Calculations on Ga(i) diffusion in diamond-cubic Ge in No. 227 (path: the lowest for long-range travel, charge +1) with r2SCAN meta-GGA (remark: this method missed its lab check) yield a migration volume (positive if pressure raises the barrier) of 4.8 Å³, a slope of the migration barrier with tensile biaxial strain in the (001) plane of -28 meV/%, a slope of the migration barrier with tensile strain under uniaxial stress along [110] (minimum over orientations) of -53 meV/% and a slope of the migration barrier with tensile strain under uniaxial stress along [110] (maximum over orientations) of 26 meV/%.